Calculated properties

A Tl-for-In substitution in InLa₃O in #166 (1 of 7 replaced) was studied in r2SCAN, where its cell parameter a equals 7.191 angstrom, its c-axis lattice parameter equals 8.809 angstrom, its average distance from the dopant site to its 12 nearest neighbors equals 3.600 angstrom and its volume change per atom equals -0.007 %.